Simulation summary

formula & case & functional & force pulling the MoO back (at 9.29 fs) [eV/Å] & force pulling the MoO back (at 20.53 fs) [eV/Å] & force pulling the MoO back (at 34.41 fs) [eV/Å] & force pulling the MoO back (at 49.85 fs) [eV/Å] & force pulling the MoO back (at 65.53 fs) [eV/Å] & force pulling the MoO back (at 81.44 fs) [eV/Å] \\
\hline
monolayer of MoS2, then modified (S replaced by O: 0.7 per nm²) & recoil ejection of MoO from the surface, kick along the outward normal to the group MoO as a whole with ligands that it shared with its neighbours, which has 5 Mo-S and 2 O-Mo bonds to the surface and whose Mo lies 1.63 Å below the highest atom, 1.40 nm² cell at 0 K, one trajectory after a recoil of 19.47 eV & r2SCAN molecular dynamics & 13.18 & 10.94 & 0.62 & 0.35 & 0.84 & 1.72 \\